First-principles data

Calculations on Cl3 K2 Na1 (space group I4/mmm) with DFT-PBEsol (remark: without LO-TO splitting) yield a highest zone-center phonon of 184 cm⁻¹. With WC, we obtain for As1 Pt1 Sr1 (space group P-6m2) (remark: doubtful: it includes the strain energy of another functional's geometry) an energy relative to the P63/mmc structure of -4.69 meV/atom. Calculations on Ni2 Pd1 Sc9 (space group Immm) with DFT (LDA) (remark: doubtful: it includes the strain energy of another functional's geometry) yield a formation energy of -0.3 eV per atom. Calculations on C1 Hf2 S1 (space group R-3m) (at the lattice parameters of Hf2CSe) with DFT-PBEsol yield a resistivity from phonons at 300 K (in the basal plane) of 32.80 μΩ cm, a resistivity from phonons at 300 K (along c) of 306.5 μΩ cm, an electron-phonon coupling constant λ of 0.521 and an electrons' mean free path at 300 K of 6.065 nm. With DFT-r2SCAN, we obtain for Ag3 F1 Po1 (space group Pm-3m) a lattice constant a of 4.690 Å, a density of 8.877 g/cm³, a mean distance to the nearest neighbour of 2.539 Å and a mean distance from Ag to its 2 nearest neighbours of 2.345 Å. With SCAN+rVV10, we obtain for Al3Zr (zirconium trialuminide) (space group P4/mmm) a density of states within about 0.2 eV of the Fermi level of 0.670 states/eV per atom. With DFT-PBEsol, we obtain for SrCaAu2Zn2 (space group P-3m1) a formation energy of -0.6 eV per atom. With PET-MAD-S 1.6+D3(BJ) (machine-learned potential), we obtain for ordered Mg0.5Hg0.5S (space group R-3m) a volume of 24 Å³ per atom. With DFT (LDA), we obtain for Ge1 Mn1 Rh1 Ti1 (space group F-43m) a formation energy of -0.6 eV per atom. Calculations on Ba1 F6 Pb2 (space group Immm) (pressure: 7.5 GPa) with DFT-PBEsol yield a lowest optical phonon at the zone centre (negative if imaginary) of 62.75 cm⁻¹, a mean electronic relative permittivity of 3.146 and a long-wavelength refractive index (mean over directions) of 1.774. With DFT-PBEsol, we obtain for Al6 Ir1 Pt4 Rh1 (space group I4/mmm) (remark: without LO-TO splitting) a highest zone-center phonon of 366 cm⁻¹. With PET-OMat-S (machine-learned potential), we obtain for ordered Ga0.8Al0.2As (space group Imm2) a bulk modulus of 61 GPa. Calculations on Cd1 F1 H1 O1 (space group Pnma) with DFT-r2SCAN (remark: without LO-TO splitting) yield a highest zone-center phonon of 3670 cm⁻¹. Calculations on Ge1 In1 K1 O6 Si1 (space group C2) with DFT-r2SCAN yield a formation energy of -2.3 eV per atom. Calculations on N4 Sc4 Zr1 (space group I4/m) with WC yield a density of states within about 0.2 eV of the Fermi level of 0.321 states/eV per atom. With DFT-r2SCAN, we obtain for ordered In0.25Al0.75As (space group P-43m) (-1.6% uniaxial deformation along [001]) a volume of 24 Å³ per atom. Calculations on Ca1 Co1 O1 S1 (space group Cmc2_1) (+4.5% [010]/[100] shear strain) with vdW-DF-cx yield a magnetic moment of 0.0 μB per atom. With DFT-PBEsol, we obtain for ordered AlP0.8Sb0.2 (space group Cm) a formation energy of -0.5 eV per atom. With PET-MAD-S 1.6 (machine-learned potential), we obtain for Au2 Pt3 (space group P-3m1) a volume of 16 Å³ per atom. With DFT-PBEsol, we obtain for Co1 La1 Sr1 (space group Cmcm) a lowest optical phonon at the zone centre (negative if imaginary) of 43.35 cm⁻¹. Calculations on Au4 Ga3 Hf4 In1 (space group P-43m) (pressure: 1 GPa) with PET-OMAD-S (machine-learned potential) (remark: without LO-TO splitting) yield a highest zone-center phonon of 198 cm⁻¹. With BKS (force field), we obtain for beta-cristobalite SiO2 (space group I-42d) (remark: doubtful) an energy relative to the P41212 structure of 27.18 meV/atom. Calculations on Cd3Zn5S8 (space group P3m1) with DFT-r2SCAN yield a formation energy of -0.9 eV per atom. With DFT-PBEsol, we obtain for Al3 In3 Mn2 Ru4 (space group I4/mmm) (remark: doubtful: two programs disagree under PBEsol) a magnetic moment of 0.5 μB per atom.